{"formula": "Si(100)-(2×1), with one NH2 and one H on each dimer, and every NH2 on the same side of the row", "case": "gain peak (mostly the symmetric C-H stretch of CH3 bonded to N) in the infrared difference spectrum (after less before, reacting groups only, field normal to the surface, 20 cm-1 line width) of the step N-H* + Hf(NEtMe)4 → N-Hf(NEtMe)3* + HNEtMe, 1.2 nm² cell", "xc": "r2SCAN+rVV10", "remark": "not checked against measurements; the product may have lower forms", "IR intensity gained per cell (single-line equivalent at equal height) [km/mol]": 95}
{"formula": "α-cristobalite SiO2(101) with 4.9 single silanols per nm²", "case": "gain peak (mostly the O-H stretch of hydrogen-bonded OH bonded to Si) in the infrared difference spectrum (after less before, reacting groups only, field normal to the surface, 20 cm-1 line width) of the step O-Hf(C5H5)(NMe2)(OH)* + H2O → O-Hf(C5H5)(OH)2* + HNMe2 (earlier: HfCp(NMe2)3 binds at O-H and loses NMe2 as HNMe2, then H2O replaces the grafted group's NMe2 with OH, releasing HNMe2), 1.6 nm² cell", "xc": "r2SCAN+rVV10", "remark": "not checked against measurements; the product may have lower forms", "IR intensity gained per cell (single-line equivalent at equal height) [km/mol]": 180}